Calculated properties

* H2 dissociation (H2* → 2 H*) on Ir(211) with 2.2 preadsorbed Cp ligands per nm², 1.82 nm² of surface per periodic cell: rev-vdW-DF2 (remark: the saddle is mainly another motion than the bond's breaking) dTS(H–H) of the breaking bond 0.78 Å, imaginary frequency of the transition state (magnitude, rigid slab) 274 cm-1, net Bader charge of the adsorbate at the transition state -0.02 e, ZPE correction to the forward barrier -0.01 eV